Cu6AgAu6 in I4/mmm, (107) surface
functional: r2SCAN meta-GGA
work function: 4.75 eV

rhombohedral Hf3Be4C5 (hafnium beryllium carbide) in R-3m, no. 166
functional: DFT (PBEsol)
atomic volume: 9.6 Å³/atom

Cs2RbTaO4 in R-3
functional: PBE0
calculated electronic band gap: 5.56 eV

rhombohedral NaBiTeSe in R3m, no. 160
functional: r2SCAN+rVV10
magnetic moment per atom: 0.00 μ_B/atom

cubic MgZn3S4 (magnesium zinc sulfide) in P-43m, no. 215
functional: r2SCAN meta-GGA
bulk modulus B0: 73 GPa

PrCu2Al3 in P6/mmm
functional: r2SCAN meta-GGA
electron-phonon resistivity at 300 K: 18.3 μΩ·cm

KTlSc4Te8 in R3m, (0001) surface
functional: DFT (PBEsol)
specific surface energy: 0.16 J/m^2

rhombohedral CdGe6Te7 in R3, no. 146
functional: r2SCAN+rVV10
magnetic moment per atom: 0.00 μ_B/atom